Simulation summary

At the DD-RSH-CAM with spin-orbit coupling level, monoclinic Sr3Si2As4 (space group C2/c) shows a calculated excess of the smallest direct bandgap over the fundamental bandgap at the DD-RSH-CAM level of 0.00 eV.
At the DD-RSH-CAM with spin-orbit coupling level, tetragonal CuMg2GaSe4 (space group I-42m) shows a calculated excess of the smallest direct bandgap over the fundamental bandgap at the DD-RSH-CAM level of 0.00 eV.
At the DD-RSH-CAM with spin-orbit coupling level, hexagonal lanthanum oxysulfide shows a calculated excess of the smallest direct bandgap over the fundamental bandgap at the DD-RSH-CAM level of 0.42 eV.
At the DD-RSH-CAM with spin-orbit coupling level, orthorhombic Na3AlAs2 (space group Ibam) shows a calculated excess of the smallest direct bandgap over the fundamental bandgap at the DD-RSH-CAM level of 0.09 eV.
According to DD-RSH-CAM with spin-orbit coupling, monoclinic Mg2GaSbN4 (space group Pc) has a calculated excess of the smallest direct bandgap over the fundamental bandgap at the DD-RSH-CAM level of 0.00 eV.
At the DD-RSH-CAM with spin-orbit coupling level, cubic BeTe (beryllium telluride) (space group F-43m) shows a calculated excess of the smallest direct bandgap over the fundamental bandgap at the DD-RSH-CAM level of 1.76 eV.
According to DD-RSH-CAM with spin-orbit coupling, AgAlTeS (space group Cc) has a calculated excess of the smallest direct bandgap over the fundamental bandgap at the DD-RSH-CAM level of 0.00 eV.
According to DD-RSH-CAM with spin-orbit coupling, MgHgSe2 (space group Pmn21) has a calculated excess of the smallest direct bandgap over the fundamental bandgap at the DD-RSH-CAM level of 0.00 eV.
At the DD-RSH-CAM with spin-orbit coupling level, YAlTeO6 (space group P-31c) shows a calculated excess of the smallest direct bandgap over the fundamental bandgap at the DD-RSH-CAM level of 0.15 eV.
At the DD-RSH-CAM level, monoclinic Ca3AlN3 (space group P21/c) shows a calculated excess of the smallest direct bandgap over the fundamental bandgap at the DD-RSH-CAM level of 0.13 eV.
At the DD-RSH-CAM with spin-orbit coupling level, orthorhombic La3GaO6 (space group Cmc21) shows a calculated excess of the smallest direct bandgap over the fundamental bandgap at the DD-RSH-CAM level of 0.14 eV.
According to DD-RSH-CAM, rhombohedral TlErS2 (space group R-3m) (remark: 4f levels left out) has a calculated excess of the smallest direct bandgap over the fundamental bandgap at the DD-RSH-CAM level of 1.30 eV.